{"compound": "Al4Sb3As", "space_group": "P-43m", "system": "Te on Sb's site, an ordered alloy", "method": "HSE06 + a hydrogenic model with r²SCAN's band mass", "remark": "spin-orbit coupling matters here, and is left out; this method missed its lab check", "(0/+) CTL above the VBM [eV]": 1.40, "(0/+) CTL below the CBM [eV]": 0.02}
{"compound": "pre-reactive complex for gas-phase ligand exchange between Ga(C2H5)(CH3)2 and Al(CH3)3 to form Ga(CH3)3 and Al(C2H5)(CH3)2", "system": "total electron spin 0", "method": "PW6B95-D3(BJ)//ωB97X-D3(BJ)", "remark": "not checked against measurements", "relative enthalpy at 298 K (vs. separated reactants) [kJ/mol]": -62.8}